bilayer LaOI
functional: r2SCAN+rVV10
separation work: 0.255 J m⁻²
shear stiffness: 18.4 GPa/nm
interlayer gap measured between outermost atom centers: 3.052 Å

P-6m2 NbN(10-10) on P63/mmc InSe(0001)
functional: r2SCAN+rVV10
remark: this method failed a lab check: work of separation
interface separation energy: 0.31 J m⁻²

hexagonal Cr₂AlC (0001) on a sillenite Bi₁₂SiO₂₀ (100) substrate
functional: r2SCAN+rVV10
remark: this method failed a lab check: work of separation
interface separation energy: 2.76 J m⁻²

orthorhombic W₂C (111) on a tetragonal HfSiS (001) substrate
functional: r2SCAN+rVV10
interface separation energy: 2.09 J m⁻²
shortest interatomic distance across the interface: 2.40 Å
contact potential difference V_CPD: -0.31 eV

trigonal Ta₂C (0001) on a monoclinic LaVO₄ (010) substrate
functional: r2SCAN+rVV10
remark: this method failed a lab check: work of separation
interface separation energy: 2.21 J m⁻²

orthorhombic PtSi (101) on a hexagonal PrBr₃ (10-10) substrate
functional: r2SCAN+rVV10
remark: this method failed a lab check: work of separation
interface separation energy: 0.40 J m⁻²

layered LiNbO₂ (0001) on a rhombohedral SrZrN₂ (10-14) substrate
functional: r2SCAN+rVV10
interface separation energy: 1.56 J m⁻²
shortest interatomic distance across the interface: 1.90 Å
interface dipole: -1.21 eV

film of Ni (111) on MoN (10−10)
functional: r2SCAN+rVV10
work of interfacial separation per unit area: 3.01 J m⁻²
work of adhesion (capped at twice the metal surface energy): 3.01 J m⁻²
contact angle θ: 77 deg
separation between the metal and substrate slabs: 1.61 Å